Computed values

Compound; Space group; System; Theory; Result
Sn2HfN4; #11; -; PET-OMat-S (machine-learned potential); E_f -0.36 eV per atom
ZnPd3 (0001); #194; 4.5 Å thick film; DFT-PBEsol; E_vac − EF 5.05 eV